First-principles data

Q: What does r2SCAN molecular dynamics give for one impact of a neutral 15 eV He atom on adsorbate-free W(100) (incident along the normal, on a line that passes 0.46 Å from W at the top and 1.80 Å from W 1.5 Å below the top, slab at 0 K) (remark: not checked against measurements; one trajectory, not a mean)?
A: The kinetic energy of the scattered He is 14.15 eV, the scattered He energy normalized to its incident energy is 94.3 %, the He reflection angle (from the surface normal) is 49 degrees and the scattering angle of reflected He relative to the incident direction is 131 degrees.

Q: What does optB88-vdW//r2SCAN+rVV10 give for pinacolborane adsorbed on Mo(110) (clean surface) (1.12 nm² cell) (remark: not checked against measurements)?
A: The energy of molecular adsorption, with negative values meaning bound is -1.79 eV.

Q: What does ωB97X-D3(BJ) give for the transition state for the gas-phase silylation reaction SnCl$_4$ + Si$_2$H$_6$ → Sn(SiH$_3$)Cl$_3$ + SiH$_3$Cl (singlet path)?
A: The distance between the Sn and Cl atoms of the bond being broken is 2.54 Å, the Mayer bond order for the Sn-Cl bond being cleaved is 0.56, the length of the breaking Si–Si bond is 2.53 Å, the MBO(Si–Si) for the bond being broken is 0.57, the forming Sn–Si bond length is 2.72 Å and the MBO of the forming Sn–Si bond is 0.50.

Q: What does LAK on r2SCAN geometries give for an O atom (bonded to 1 Ga and 3 Zn at 1.83 to 2.07 Å) in a-InGaZnO (In:Ga:Zn = 3:1:2) (defect-free, quenched sample 4) (remark: such values missed their lab check; a learned potential made the glass; the sign means little, as η is near 1)?
A: The oxygen-17 quadrupolar coupling C_Q is 2.23 MHz.

Q: What does LAK on r2SCAN geometries give for an O atom (bonded to 1 Ga and 2 Zn; 3.97 Å from the defect) at an O vacancy holding two H (charge +2; as one H on metal and a hydroxyl; the missing O was bonded to 2 In and 1 Ga; nearest metals Ga at 1.9 Å, In at 2.0 Å, In at 2.3 Å, Ga at 3.3 Å and Zn at 3.6 Å) in amorphous InGaZnO4 (cooled at 3 K/ps) (remark: such values missed their lab check; a learned potential made the glass)?
A: The oxygen-17 quadrupolar coupling C_Q is 4.33 MHz.

Task: estimate the r2SCAN meta-GGA result for heavily doped Ge (Fd-3m) with Bi substituting for 1.56% of the host atoms (6.8×10²⁰ cm⁻³) (periodic array of neutral dopants, at the undoped r2SCAN lattice, no spin-orbit coupling, conduction band edge taken at L) (remark: not checked against measurements).
Answer: energy of the Γ valley above the CBM (undoped) -0.062 eV, change with doping in the energy of the zone-centre valley relative to the conduction band edge 0.019 eV, energy of the conduction-band valley 0.81 of the way from the zone centre to X in the undoped crystal, measured from the conduction-band edge 0.346 eV and change with doping in the height above the conduction band edge of the valley lying 0.81 of the way from Γ to X -0.006 eV

Task: estimate the ωB97M-V//ωB97X-D3(BJ) result for the fragmentation of gaseous MgCl(SH)⁺ to Mg(SH)⁺ and a neutral Cl atom (remark: not checked against measurements).
Answer: energy change on dissociation at 0 K 2.39 eV

Q: What does GGA-PBEsol give for polar o-ZrO$_2$ with 6.25% of the cations replaced by Ti ((111) film at -1% biaxial strain, one quasi-random Zr30Ti2O64 cell, uniform polarization reversal with the polar and spacer layers swapping roles) (remark: the same calculation in r2SCAN+rVV10 missed its lab check; real films switch at far lower fields)?
A: The intrinsic coercive field from max. dE/dP along the path, forward switching is 9.9 MV/cm and the intrinsic E$_c$ from the steepest slope of the path (backward) is 9.8 MV/cm.

Q: What does rev-vdW-DF2 give for ring-C6 adsorbed on Ru(10-15) (ring-C6: a ring of bare carbon atoms) (remark: this method missed its lab check)?
A: The reaction energy of formation from gaseous CH$_4$ and gaseous H$_2$ is 9.24 eV.

Q: What does ωB97X-D3(BJ) give for gaseous AsFBr (name: bromofluoroarsenic)?
A: The Hirshfeld charge of the arsenic atom is 0.30 e, the Hirshfeld charge of the fluorine atom is -0.20 e, the Hirshfeld charge of the bromine atom is -0.10 e, the spin population (Hirshfeld) of the arsenic atom is 0.82, the spin population (Hirshfeld) of the fluorine atom is 0.07 and the spin population (Hirshfeld) of the bromine atom is 0.11.

Q: What does HSE06-D3(BJ)//r2SCAN+rVV10 with a ωB97M-V cluster correction give for the etch step (*O)SiF3 + HF(g) + HF(g) → *OH + HF(g) + SiF4(g) (HF breaking the last Si-O back bond, with a second HF as the proton's relay; once the site has reacted with 2 HF) on α-cristobalite SiO2(101) with 4.9 F per nm² (1.63 nm² cell) (remark: not checked against measurements)?
A: The reaction energy from separated reactants to separated products is -0.04 eV, the energy of the adsorbed products relative to the separated reactants is -0.68 eV and the energy required to desorb both gaseous products is 0.64 eV.

Task: estimate the HSE06 ΔSCF result for an O atom (bonded to 3 Hf at 2.00 to 2.11 Å; 1.7 Å into the amorphous HfO2 from the interface) in a stack of In-terminated InAs(001)/HfO$_2$ heterostructure (remark: atoms' shifts narrowly missed their lab check; one small model of the interface).
Answer: ΔBE(O 1s) vs. the amorphous HfO$_2$ interior mean -0.40 eV

Task: estimate the rev-vdW-DF2 result for the elementary step CH$_3$NH* → CH$_3$* + NH* on the Ru/Si-terminated (110) surface of RuSi in the CsCl structure type (remark: this method missed its lab check).
Answer: forward activation barrier from the adsorbed reactant 1.70 eV

Task: estimate the r2SCAN meta-GGA result for a Co interstitial in GaN (gallium nitride).
Answer: Bader charge of the Co atom in charge state +2 0.95 e, Bader charge of the Co atom in charge state +1 0.56 e and Bader charge of the Co atom in charge state 0 0.16 e

Task: estimate the r2SCAN+rVV10 result for wurtzite GaN containing 50 at.% indium relative to total cations (stress-free, one quasi-random Ga24In24N48 cell).
Answer: effective coordination number of gallium 4.0, average first-shell bond length of Ga 1.967 Å, effective coordination number of indium 4.0, average first-shell bond length of In 2.138 Å, effective coordination number of nitrogen 3.8 and average first-shell bond length of N 2.033 Å

Q: What does optB88-vdW//rev-vdW-DF2 give for SiClCH3 adsorbed on Si-terminated IrSi(011) (axes b < a < c) (remark: the same calculation in rev-vdW-DF2 missed its lab check; some starts fell apart, so it may be short-lived)?
A: The formation energy w.r.t. CH$_4$(g) + SiH$_4$(g) + HCl(g) + H$_2$(g) is -2.21 eV.